{"compound": "Hf2TiO6", "space_group": "P-3m1", "method": "r2SCAN+rVV10", "remark": "doubtful: it includes the strain energy of another functional's geometry", "heat of formation [eV atom⁻¹]": -3.6}
{"compound": "NaLaTi2O6 (sodium lanthanum titanate)", "space_group": "I-42m", "system": "(001) plane strained biaxially by -1.2%", "method": "GGA-PBEsol", "average high-frequency dielectric constant": 6.602, "long-wavelength index of refraction (isotropic average)": 2.570, "birefringence n_∥ − n_⊥ relative to the optic axis": -0.002}
{"compound": "Ti4TaGa4Al", "space_group": "C2/m", "system": "+1% strain applied along the [001] axis", "method": "GGA-PBE", "volume [Å3/atom]": 16}
{"compound": "Al2PAs", "space_group": "R3m", "method": "GGA-PBEsol", "shear modulus (VRH average) [GPa]": 42.53, "modulus of elasticity (Hill average) [GPa]": 108.2, "elastic stiffness c11 [GPa]": 144.3, "elastic stiffness c12 [GPa]": 51.23, "elastic stiffness c13 [GPa]": 42.17}